DFT results

PBEsol on r²SCAN+rVV10 geometries predicts that perovskite SrHfO3 with 2 substitutional Y_Sr and 1 V_Sr in 8 formula units (most stable configuration found, stress-free, Pm symmetry, pseudocubic setting (a ≤ b ≤ c)) (remark: not checked against measurements) has a ⟨Z*_aa⟩ of Hf of 5.46 e, an average Born effective charge of Hf along the b axis of 5.61 e, an avg. Hf Born effective charge (BEC, cc component) of 5.69 e, a ⟨Z*_aa⟩ of O of -2.65 e, an average Born effective charge of O along the b axis of -2.68 e and an avg. O Born effective charge (BEC, cc component) of -2.74 e.
PBEsol on r²SCAN+rVV10 geometries predicts that Ca-doped SrHfO3 perovskite (2 Ca replacing Sr per 8 f.u.) (stress-free crystal modeled by one SQS with P21/m symmetry, pseudocubic lattice constants a ≤ b ≤ c) (remark: not checked against measurements) has a ⟨Z*_aa⟩ of Hf of 5.65 e, an average Born effective charge of Hf along the b axis of 5.68 e, an avg. Hf Born effective charge (BEC, cc component) of 5.72 e, a ⟨Z*_aa⟩ of O of -2.71 e, an average Born effective charge of O along the b axis of -2.71 e and an avg. O Born effective charge (BEC, cc component) of -2.75 e.